DFT results

DFT-r2SCAN run on Cu2CdGeSe3S in Cm finished: rigidity modulus = 26 GPa, tensile modulus = 69 GPa
DFT-r2SCAN run on Zr4N3H in R3m finished: rigidity modulus = 119 GPa, tensile modulus = 303 GPa
DFT-r2SCAN run on tin(II) bromide in P-3m1 finished: rigidity modulus = 5 GPa, tensile modulus = 13 GPa
DFT-PBEsol run on SnC2 in Pa-3 finished: rigidity modulus = 66 GPa, tensile modulus = 162 GPa
DFT-r2SCAN run on YZnAl in P63/mmc finished: rigidity modulus = 58 GPa, tensile modulus = 138 GPa
r2SCAN+U run on Mg31NiO32 in R-3m finished: rigidity modulus = 134 GPa, tensile modulus = 318 GPa
DFT-PBEsol run on Hf3GaN in Cmcm finished: rigidity modulus = 102 GPa, tensile modulus = 255 GPa
DFT-r2SCAN run on W2FeB2 in Immm finished: rigidity modulus = 201 GPa, tensile modulus = 497 GPa
DFT-r2SCAN run on LiLaInNbN4 in I-4 finished: rigidity modulus = 37 GPa, tensile modulus = 97 GPa
DFT-r2SCAN run on Lu2Hf2N3 in C2/m finished: rigidity modulus = 123 GPa, tensile modulus = 301 GPa
r2SCAN+U run on Cr3Rh2O12 in P21/c finished: rigidity modulus = 37 GPa, tensile modulus = 85 GPa
r2SCAN+D4 run on GeSiTe3 in R-3 finished: rigidity modulus = 14 GPa, tensile modulus = 35 GPa
DFT-r2SCAN run on BaPd2P2 in I4/mmm finished: rigidity modulus = 43 GPa, tensile modulus = 114 GPa
DFT-r2SCAN run on Ga3O4 in C2/m finished: rigidity modulus = 52 GPa, tensile modulus = 134 GPa
DFT-r2SCAN run on Ca2TaNbO4F2 in Ima2 finished: rigidity modulus = 73 GPa, tensile modulus = 187 GPa
DFT-r2SCAN run on ZnZr2WO8 in P-1 finished: rigidity modulus = 69 GPa, tensile modulus = 183 GPa
DFT-r2SCAN run on Nb3Mo2TcAl2 in C2 finished: rigidity modulus = 105 GPa, tensile modulus = 269 GPa
DFT-r2SCAN run on PtAuInBi in P21/m finished: rigidity modulus = 27 GPa, tensile modulus = 73 GPa
r2SCAN+U run on KCuFe(PO4)2 in P21/c finished: rigidity modulus = 45 GPa, tensile modulus = 113 GPa
DFT-PBEsol run on TiNbN in P4/mmm finished: rigidity modulus = 59 GPa, tensile modulus = 163 GPa
DFT-r2SCAN run on Ca10Se3F16 in Pmm2 finished: rigidity modulus = 34 GPa, tensile modulus = 88 GPa
DFT-r2SCAN run on LiAl2NbN4 in Pmn21 finished: rigidity modulus = 76 GPa, tensile modulus = 194 GPa
DFT-r2SCAN run on Sn2OIF in P21/m finished: rigidity modulus = 14 GPa, tensile modulus = 34 GPa
DFT-r2SCAN run on B2 ScRu in Pm-3m finished: rigidity modulus = 57 GPa, tensile modulus = 153 GPa [experimental value: Young's modulus = 155 GPa (B2)]